Q: What does r2SCAN give for Ti4TaFe5 [P4/mmm]?
A: The states at the Fermi level per eV per atom of its element (Ti 3d) is 0.27, the states at the Fermi level per eV per atom of its element (Ta 5d) is 0.55 and the states at the Fermi level per eV per atom of its element (Fe 3d) is 0.33.

Task: estimate the r2SCAN result for Mg₃Rh₄Sb [R3̄m].
Answer: states at the Fermi level per eV per atom of its element (Rh 4d) 0.31, states at the Fermi level per eV per atom of its element (Sb 5s) 0.022 and states at the Fermi level per eV per atom of its element (Sb 5p) 0.17

Task: estimate the r2SCAN result for CrAu8In2 [Immm].
Answer: states at the Fermi level per eV per atom of its element (Cr 3d) 0.55, states at the Fermi level per eV per atom of its element (Au 5d) 0.083, states at the Fermi level per eV per atom of its element (In 5s) 0.15 and states at the Fermi level per eV per atom of its element (In 5p) 0.38

Task: estimate the r2SCAN result for Ba₈Pt₃Au₂ [C2/m].
Answer: states at the Fermi level per eV per atom of its element (Ba 5d) 0.55, states at the Fermi level per eV per atom of its element (Pt 5d) 0.035 and states at the Fermi level per eV per atom of its element (Au 5d) 0.016

Q: What does r2SCAN give for Sc₅Sn₃As [P6₃/mcm]?
A: The states at the Fermi level per eV per atom of its element (Sc 3d) is 0.46, the states at the Fermi level per eV per atom of its element (Sn 5s) is 0.005, the states at the Fermi level per eV per atom of its element (Sn 5p) is 0.10, the states at the Fermi level per eV per atom of its element (As 4s) is 0.007 and the states at the Fermi level per eV per atom of its element (As 4p) is 0.13.

Task: estimate the r2SCAN+rVV10 result for Ca₂CoSi [R3m].
Answer: states at the Fermi level per eV per atom of its element (Ca 3d) 0.38, states at the Fermi level per eV per atom of its element (Co 3d) 1.14 and states at the Fermi level per eV per atom of its element (Si 3p) 0.63

Task: estimate the r2SCAN+rVV10 result for LaIrSi-type BaPtAs.
Answer: states at the Fermi level per eV per atom of its element (Ba 5d) 0.24, states at the Fermi level per eV per atom of its element (Pt 5d) 0.24, states at the Fermi level per eV per atom of its element (As 4s) 0.016 and states at the Fermi level per eV per atom of its element (As 4p) 0.29

Task: estimate the r2SCAN+rVV10 result for Rb₉O₂ [P2₁/m].
Answer: states at the Fermi level per eV per atom of its element (O 2p) 0.071